Simulation summary

formula & space group & case & functional & result \\
\hline
Au$_{2}$NiSn & R3m & - & HSE12+SOC & calculated E$_{g}$ 0.0 eV \\
magnesium pyroarsenate & C2/m & keeping the Mg$_{2}$Ta$_{2}$O$_{7}$ lattice & SOGGA & calculated minimum direct energy gap 2.429 eV \\
Co$_{3}$Pt$_{2}$Fe$_{3}$ & R$\bar{3}$m & - & PBEsol & volume per atom 12 Å^3/atom \\
Ru$_{2}$B$_{3}$ & P6$_{3}$/mmc & ε$_{biax}$ = -1% in the (11$\bar{2}$0) plane & PET-MAD-S 1.6 (machine-learned potential) & energy relative to the unstrained structure 4.011 meV/atom; mean in-plane stress σ$_{∥}$ (positive = tensile) -6.856 GPa \\